DFT results

Compound, System, Theory, Remark, Result
bare W(110), "ordered monolayer of the carboxylic acid C3H6O2 (R-COOH → RCOO* + ½ H2, R = ethyl)", optB88-vdW on rev-vdW-DF2 geometries, "not checked against measurements; a small difference, which magnifies errors; at one density or more, a carboxylate has bent over, and binds through its carbon too", "incremental reaction energy per added molecule (3.54 → 4.04 nm⁻², negative if exothermic) -2.5 eV"
bare (0001)-oriented cobalt surface, "ordered monolayer of the phosphonic acid C12H11O3P (R-PO(OH)2 → RPO3H* + ½ H2, R = biphenyl-4-yl)", rev-vdW-DF2, "not checked against measurements; a small difference, which magnifies errors", "incremental reaction energy per added molecule (3.17 → 3.81 nm⁻², negative if exothermic) -1.8 eV; incremental reaction energy per added molecule (3.81 → 4.76 nm⁻², negative if exothermic) -1.9 eV"
bare (111)-oriented platinum surface, "ordered monolayer of the alcohol C4H10O (R-OH → RO* + ½ H2, R = butyl)", rev-vdW-DF2, "not checked against measurements; a small difference, which magnifies errors", "incremental reaction energy per added molecule (3.75 → 4.28 nm⁻², negative if exothermic) 0.6 eV; incremental reaction energy per added molecule (4.28 → 5.00 nm⁻², negative if exothermic) -0.1 eV"
clean rutile GeO2 (110) surface, "ordered monolayer of the sulfonic acid C8H18O3S (R-SO3H → RSO3* + H*, R = octyl, H* on a surface anion)", rev-vdW-DF2, "not checked against measurements; sensitive to the slab's thickness; a small difference, which magnifies errors; at one density or more, not every molecule is bonded to the surface", "incremental reaction energy per added molecule (3.74 → 4.20 nm⁻², negative if exothermic) -1.2 eV"
adsorbate-free anatase TiO2(101), "ordered monolayer of the phosphonic acid C12H24F3O3P (R-PO(OH)2 → RPO3H* + H*, R = 12,12,12-trifluorododecyl, H* on a surface anion)", r²SCAN+rVV10 on rev-vdW-DF2 geometries, "not checked against measurements; a small difference, which magnifies errors", "incremental reaction energy per added molecule (2.58 → 3.45 nm⁻², negative if exothermic) -2.9 eV"
"Si(111), with one OH on each top Si atom", "ordered monolayer of the aminosilane C12H29NSi (O-H* + R-SiMe2(NMe2) → O-SiMe2R* + HNMe2, R = octyl)", optB88-vdW on rev-vdW-DF2 geometries, "not checked against measurements; a small difference, which magnifies errors", "incremental reaction energy per added molecule (2.23 → 2.61 nm⁻², negative if exothermic) -1.8 eV"
OH-covered (0001) face of α-Al2O3 bearing 15.3 bridging OH groups per square nanometre, "ordered monolayer of the aminosilane C10H12F5NSi (O-H* + R-SiMe2(NMe2) → O-SiMe2R* + HNMe2, R = pentafluorophenyl)", r²SCAN+rVV10 on rev-vdW-DF2 geometries, "not checked against measurements; a small difference, which magnifies errors", "incremental reaction energy per added molecule (2.04 → 2.56 nm⁻², negative if exothermic) 0.9 eV"
bare (111)-oriented aluminum surface, "ordered monolayer of the carboxylic acid C7H6O2 (R-COOH → RCOO* + ½ H2, R = phenyl)", BEEF-vdW on rev-vdW-DF2 geometries, "not checked against measurements; a thicker slab binds a little more weakly; a small difference, which magnifies errors", "incremental reaction energy per added molecule (3.63 → 4.15 nm⁻², negative if exothermic) -2.0 eV; incremental reaction energy per added molecule (4.15 → 4.84 nm⁻², negative if exothermic) -1.5 eV"
bare (0001)-oriented rhenium surface, "ordered monolayer of the thiol C6H6S (R-SH → RS* + ½ H2, R = phenyl)", r²SCAN+rVV10 on rev-vdW-DF2 geometries, "not checked against measurements; a small difference, which magnifies errors; at one density or more, a ring has leant over, and binds through its carbons", "incremental reaction energy per added molecule (3.81 → 4.36 nm⁻², negative if exothermic) -0.2 eV"
bare TiN(100) surface, "ordered monolayer of the alcohol C4H10O (R-OH → RO* + ½ H2, R = butyl)", rev-vdW-DF2, "not checked against measurements; a small difference, which magnifies errors", "incremental reaction energy per added molecule (3.20 → 3.74 nm⁻², negative if exothermic) -1.3 eV; incremental reaction energy per added molecule (3.74 → 4.48 nm⁻², negative if exothermic) -1.4 eV"
bare (111)-oriented palladium surface, "ordered monolayer of the amine C8H19N (R-NH2 → RNH2*, R = octyl)", BEEF-vdW on rev-vdW-DF2 geometries, "not checked against measurements; r2SCAN+rVV10's magnetism here may be an artefact; a small difference, which magnifies errors", "incremental reaction energy per added molecule (3.81 → 4.36 nm⁻², negative if exothermic) -0.5 eV; incremental reaction energy per added molecule (4.36 → 5.09 nm⁻², negative if exothermic) 0.0 eV"
bare GaN(10-10) surface, "ordered monolayer of the carboxylic acid C5H10O2 (R-COOH → RCOO* + H*, R = butyl, H* on a surface anion)", rev-vdW-DF2, "not checked against measurements; a small difference, which magnifies errors", "incremental reaction energy per added molecule (2.43 → 3.04 nm⁻², negative if exothermic) -3.6 eV; incremental reaction energy per added molecule (3.04 → 4.06 nm⁻², negative if exothermic) -2.4 eV"
bare (111)-oriented nickel surface, "ordered monolayer of the phosphonic acid C11H23O3P (R-PO(OH)2 → RPO3H* + ½ H2, R = undec-10-enyl)", rev-vdW-DF2, "not checked against measurements; a small difference, which magnifies errors", "incremental reaction energy per added molecule (3.21 → 3.85 nm⁻², negative if exothermic) -2.0 eV; incremental reaction energy per added molecule (3.85 → 4.81 nm⁻², negative if exothermic) -2.6 eV"
bare RuO2(110) surface, "ordered monolayer of the thiol C6H6S (R-SH → RS* + H*, R = phenyl, H* on a surface anion)", r²SCAN+rVV10 on rev-vdW-DF2 geometries, "not checked against measurements; r2SCAN+rVV10's magnetism here may be an artefact; a small difference, which magnifies errors; at one density or more, without spin, though the layer may be magnetic", "incremental reaction energy per added molecule (2.55 → 3.40 nm⁻², negative if exothermic) -1.4 eV; incremental reaction energy per added molecule (3.40 → 5.10 nm⁻², negative if exothermic) -1.7 eV"
bare Ag(111), "ordered monolayer of the sulfonic acid C10H5F17O3S (R-SO3H → RSO3* + ½ H2, R = 1H,1H,2H,2H-perfluorodecyl)", rev-vdW-DF2, "not checked against measurements; a small difference, which magnifies errors", "incremental reaction energy per added molecule (2.32 → 2.78 nm⁻², negative if exothermic) -2.0 eV; incremental reaction energy per added molecule (2.78 → 3.47 nm⁻², negative if exothermic) -1.8 eV"
bare MgO(100) surface, "ordered monolayer of the thiol C10H5F17S (R-SH → RS* + H*, R = 1H,1H,2H,2H-perfluorodecyl, H* on a surface anion)", r²SCAN+rVV10 on rev-vdW-DF2 geometries, "not checked against measurements; a small difference, which magnifies errors; at one density or more, protons moved, so the layer isn't quite the equation's product", "incremental reaction energy per added molecule (2.84 → 3.25 nm⁻², negative if exothermic) -1.6 eV; incremental reaction energy per added molecule (3.25 → 3.79 nm⁻², negative if exothermic) -2.3 eV"
bare Cu(100), "ordered monolayer of the phosphonic acid C6H6F9O3P (R-PO(OH)2 → RPO3H* + ½ H2, R = 1H,1H,2H,2H-perfluorohexyl)", optB88-vdW on rev-vdW-DF2 geometries, "not checked against measurements; a small difference, which magnifies errors", "incremental reaction energy per added molecule (2.25 → 2.63 nm⁻², negative if exothermic) -2.6 eV; incremental reaction energy per added molecule (2.63 → 3.16 nm⁻², negative if exothermic) -2.4 eV"
bare Ga2O3(010) in its β phase, "ordered monolayer of the alcohol C18H38O (R-OH → RO* + H*, R = octadecyl, H* on a surface anion)", r²SCAN+rVV10 on rev-vdW-DF2 geometries, "not checked against measurements; the uncoated surface has a lower, rebuilt form; a small difference, which magnifies errors; at one density or more, includes a rearrangement of the surface", "incremental reaction energy per added molecule (1.46 → 2.91 nm⁻², negative if exothermic) -3.1 eV"
bare NiAl(110) surface, "ordered monolayer of the carboxylic acid C13H23F3O2 (R-COOH → RCOO* + ½ H2, R = 12,12,12-trifluorododecyl)", rev-vdW-DF2, "not checked against measurements; a small difference, which magnifies errors", "incremental reaction energy per added molecule (2.89 → 3.46 nm⁻², negative if exothermic) -2.4 eV; incremental reaction energy per added molecule (3.46 → 4.33 nm⁻², negative if exothermic) -2.7 eV"
bare Mo2N(001) in its β phase, "ordered monolayer of the carboxylic acid C5H10O2 (R-COOH → RCOO* + ½ H2, R = butyl)", rev-vdW-DF2, "not checked against measurements; r2SCAN+rVV10's magnetism here may be an artefact; the uncoated surface has a lower, rebuilt form; a small difference, which magnifies errors", "incremental reaction energy per added molecule (3.69 → 5.54 nm⁻², negative if exothermic) -2.6 eV"
(001) face of bare monoclinic ZrO2, "ordered monolayer of the thiol C4H10S (R-SH → RS* + H*, R = butyl, H* on a surface anion)", BEEF-vdW on rev-vdW-DF2 geometries, "not checked against measurements; the surface may rebuild to a lower form; a small difference, which magnifies errors", "incremental reaction energy per added molecule (2.48 → 3.73 nm⁻², negative if exothermic) -0.3 eV"
bare RuAl(110) surface, "ordered monolayer of the phosphonic acid C12H27O3P (R-PO(OH)2 → RPO3H* + ½ H2, R = dodecyl)", rev-vdW-DF2, "not checked against measurements; r2SCAN+rVV10's magnetism here may be an artefact; a small difference, which magnifies errors", "incremental reaction energy per added molecule (3.19 → 3.99 nm⁻², negative if exothermic) -2.4 eV"
adsorbate-free wurtzite-structure ZnO(10-10), "ordered monolayer of the carboxylic acid C13H10O2 (R-COOH → RCOO* + H*, R = biphenyl-4-yl, H* on a surface anion)", r²SCAN+rVV10 on rev-vdW-DF2 geometries, "not checked against measurements; a small difference, which magnifies errors", "incremental reaction energy per added molecule (2.39 → 2.98 nm⁻², negative if exothermic) -3.5 eV; incremental reaction energy per added molecule (2.98 → 3.98 nm⁻², negative if exothermic) -2.2 eV"
4H-polytype SiC(0001) with every topmost Si atom bearing one OH, "ordered monolayer of the aminosilane C10H16F9NSi (O-H* + R-SiMe2(NMe2) → O-SiMe2R* + HNMe2, R = 1H,1H,2H,2H-perfluorohexyl)", BEEF-vdW on rev-vdW-DF2 geometries, "not checked against measurements; on the hexagonally stacked one of this polytype's two terraces; a small difference, which magnifies errors", "incremental reaction energy per added molecule (2.04 → 2.44 nm⁻², negative if exothermic) 1.3 eV; incremental reaction energy per added molecule (2.44 → 3.05 nm⁻², negative if exothermic) -0.4 eV"
bare (110)-oriented tantalum surface, "ordered monolayer of the alkyne C14H26 (R-C≡CH → RCC* + ½ H2, R = dodecyl)", rev-vdW-DF2, "not checked against measurements; a small difference, which magnifies errors", "incremental reaction energy per added molecule (3.72 → 4.35 nm⁻², negative if exothermic) -4.4 eV; incremental reaction energy per added molecule (4.35 → 5.21 nm⁻², negative if exothermic) -4.2 eV"
bare (111)-oriented iridium surface, "ordered monolayer of the alkyne C8H6 (R-C≡CH → RCC* + ½ H2, R = phenyl)", optB88-vdW on rev-vdW-DF2 geometries, "not checked against measurements; a thicker slab probably binds a little more strongly; a small difference, which magnifies errors", "incremental reaction energy per added molecule (3.93 → 4.49 nm⁻², negative if exothermic) -1.2 eV; incremental reaction energy per added molecule (4.49 → 5.24 nm⁻², negative if exothermic) -0.8 eV"
clean rutile SnO2 (110) surface, "ordered monolayer of the phosphonic acid C7H9O3P (R-PO(OH)2 → RPO3H* + H*, R = benzyl, H* on a surface anion)", BEEF-vdW on rev-vdW-DF2 geometries, "not checked against measurements; sensitive to the slab's thickness; a small difference, which magnifies errors; at one density or more, not every molecule is bonded to the surface; at one density or more, a proton has passed between the heads, so the equation gives their average form", "incremental reaction energy per added molecule (3.11 → 4.66 nm⁻², negative if exothermic) -0.8 eV"
bare Rh(111), "ordered monolayer of the thiol C2H6S (R-SH → RS* + ½ H2, R = ethyl)", BEEF-vdW on rev-vdW-DF2 geometries, "not checked against measurements; a small difference, which magnifies errors", "incremental reaction energy per added molecule (4.02 → 4.60 nm⁻², negative if exothermic) -1.4 eV; incremental reaction energy per added molecule (4.60 → 5.36 nm⁻², negative if exothermic) -1.2 eV"
pristine Ta-terminated θ-TaN (0001) surface, "ordered monolayer of the amine C8H19N (R-NH2 → RNH2*, R = octyl)", rev-vdW-DF2, "not checked against measurements; the uncoated surface has a lower, rebuilt form; a small difference, which magnifies errors", "incremental reaction energy per added molecule (3.84 → 4.48 nm⁻², negative if exothermic) -1.5 eV; incremental reaction energy per added molecule (4.48 → 5.38 nm⁻², negative if exothermic) -0.9 eV"